DFT results

Within DFT (r2SCAN), F at the Σ3 (111)[1-10] symmetric tilt grain boundary in fcc Rh (one solute atom per 0.75 nm²) (remark: not checked against measurements; the host has moments that may be an artifact) is found to have a free-surface segregation energy from a substitutional site in bulk Rh (negative if bound) (solute at its most stable site on either fracture surface) of -3.72 eV.
Within LAK on r2SCAN geometries, a Ga atom (bonded to 6 O at 1.90 to 2.14 Å) in amorphous Ga<sub>2</sub>O<sub>3</sub> (a-Ga<sub>2</sub>O<sub>3</sub>) (defect-free quenched configuration #4) (remark: such values missed their lab check; a learned potential made the glass) is found to have a quadrupole coupling C_Q of ⁷¹Ga of -15.4 MHz.